Calculated properties

Task: estimate the DFT-PBE result for Cs2ZrF6 (space group Pn-3m).
Answer: net magnetic moment 0.00 μB/atom